a-SiO₂ (normal density, bond-switching model), one Kr atom, deepest energy well in a single cell, centered 3.25 Å from the closest atom of the undisturbed matrix, with a closest contact of 3.27 Å between Kr and O by r²SCAN on r²SCAN+rVV10 geometries (remark: not checked against measurements; the glass is a bond-switching model) → solution energy (from the free gas, negative if bound) -0.08 eV